SnGeSSe3 (P3m1), under -1.6% of biaxial strain in the (0001) plane; LDA; computed ε(lowest unoccupied) − ε(highest occupied) 0.000 eV
β-HGaO2 (Pmn21), point defect Mg_Ga, on 1 of 8 sublattice sites; PBE0; computed ε(lowest unoccupied) − ε(highest occupied) 0.000 eV; net spin magnetic moment per cell 1 μ_B; maximum local spin moment 0.364 μ_B
GeSb2Se4 (R3m), Bi substituting for Se (next to 3 Ge), 1 in 16; PBE; computed ε(lowest unoccupied) − ε(highest occupied) 0.000 eV
wurtzite InP (P63mc), Ge substituting for P, 5.56% Ge; HSE06 (remark: doubtful: the step to a band edge, which was taken from another method's bands, may not hold here); computed ε(lowest unoccupied) − ε(highest occupied) 0.000 eV
Sn2Ge5Si5 (Pm), point defect H_i^{0}, supercell of 24 atoms; vdW-DF-C09; computed ε(lowest unoccupied) − ε(highest occupied) 0.000 eV
zinc-blende InAs (F-43m); HSE03; computed ε(lowest unoccupied) − ε(highest occupied) 0.000 eV
HfSeTe, I substituting for Te in a sheet, 8.33% I; PBE; computed ε(lowest unoccupied) − ε(highest occupied) 0.000 eV
MnNaAs (P4/nmm), point defect V_As^{0}, supercell of 24 atoms; LDA; computed ε(lowest unoccupied) − ε(highest occupied) 0.000 eV
Al2GaInSb4 (P-4m2), point defect Ge_Al, on 1 of 8 sublattice sites; LDA; computed ε(lowest unoccupied) − ε(highest occupied) 0.000 eV
Cd2SbTaAs4 (Pmm2), point defect Si_As (next to 2 Cd and 2 Sb), on 1 of 16 sublattice sites; PBEsol; computed ε(lowest unoccupied) − ε(highest occupied) 0.000 eV
Be2SiGeAs4 (I-4), point defect Sb_Si, on 1 of 5 sublattice sites; PBE0; computed ε(lowest unoccupied) − ε(highest occupied) 0.000 eV
3C-SiC (F-43m), P substituting for C, 12.5% P; r²SCAN; computed ε(lowest unoccupied) − ε(highest occupied) 0.000 eV